DFT results

compound & space group & method & remark & maximum zone-center phonon frequency (no LO-TO splitting) [cm-1] \\
\hline
Mg2ZnO3 & P42/mmc & DFT-PBEsol & without LO-TO splitting & 690 \\